Calculated properties

Task: estimate the r²SCAN result for the As-substituted Si dangling bond with N_2O back-bonds near the Si4O5N2/Si(001) interface (4.1 Å into the a-Si4O5N2 from interface 1) (remark: one site in one model; not checked against measurements).
Answer: passivation reaction energy (negative if exothermic) exchanging atoms with grey As and Si (Fermi level at mid-gap of Si) 2.56 eV